First-principles data

Crystal; Space group; System; Theory; Remark; γ_surf [J/m^2]
CClF₃; No. 160; (10-10) face; r2SCAN+rVV10; -; 0.09
TaNb₂Mo₃; No. 164; (10-14) face; DFT (r2SCAN); -; 3.07
Na6LaSb3; R-3m; (10-17) surface; DFT (r2SCAN); -; 0.44
MoTc₂C₂; No. 194; (20-23) face; DFT (r2SCAN); -; 3.30
NaGaSnN₂; No. 186; (10-13) face; DFT (r2SCAN); may be polar; 1.17
TiPdSn; No. 115; (101) face; DFT-PBEsol; may be polar; 1.64
Ta₅Nb₄Ni₂₈; No. 12; (20-1) face, spin-unpolarized; DFT (r2SCAN); -; 2.91
SiSF8; R3m; (01-12) surface; r2SCAN+rVV10; may be polar; 0.17
SrNiO3; C2/c; (111) surface, no spin; r2SCAN+rVV10; may be polar; 1.48
ZrTc₂Zn; No. 225; (110) face; r2SCAN+rVV10; -; 1.74
V₂MoN₃; No. 189; (22-41) face; DFT (r2SCAN); -; 2.82
TiNbN₂; No. 194; (10-13) face; DFT-PBEsol; -; 2.06